## rutile TiO2 (space group P4_2/mnm), W(Ti), charge 0, spin 1, about Cs symmetry, nucleus: Ti with 6 O at 1.99 to 2.06 Å, with the most spin
PBEsol on HSE06 geometries results
remark: not checked against measurements
⁴⁷Ti quadrupolar coupling constant: 5.04 MHz